IrRhAl₂(110) surface in Fm3̄m, no. 225, 6.3 Å film / BEEF-vdW (remark: doubtful) / density of states within about 0.2 eV of the Fermi level 0.468 states/eV per atom
La₂Au₄Ag₃, (001)-oriented film, about 7 Å thick (on the ordered crystal's own axes) / HSE / density of states within about 0.2 eV of the Fermi level 0.386 states/eV per atom
Mo₃Al₈(100) surface in C2/m, no. 12, 4.5 Å film / HSE / density of states within about 0.2 eV of the Fermi level 0.445 states/eV per atom
PtSnNb₂S₈ in Pm, no. 6, free-standing 2D crystal, 2 layers / rVV10 / density of states within about 0.2 eV of the Fermi level 0.362 states/eV per atom
GdScGe in I4/mmm, no. 139 / PBEsol+SOC / density of states within about 0.2 eV of the Fermi level 0.899 states/eV per atom / largest spin moment on one atom 6.945 μB / largest orbital moment on one atom, in size 0.035 μB
LaScSe₂, (112̄0)-oriented film, about 12 Å thick (on the ordered crystal's own axes), with Lu for the outermost La / MGGAC / density of states within about 0.2 eV of the Fermi level 0.505 states/eV per atom
AgSn₄(101) surface in P4/nbm, no. 125, 6.6 Å film / HSE (remark: doubtful) / density of states within about 0.2 eV of the Fermi level 0.265 states/eV per atom
CaLa₂Ir(112̄0) surface in R3̄m, no. 166, 8.3 Å film / HSE12+SOC / density of states within about 0.2 eV of the Fermi level 0.726 states/eV per atom